DFT results

MoAlB4 [Immm], S-for-B substitution, substitution level 1/16 | PET-MAD-S 1.6 (machine-learned potential) | substitution energy: 3.82 eV
YIrZn [Cmcm], (100) slab, film thickness 6.2 Å | GGA-PBEsol | γ_surf: 1.55 J/m2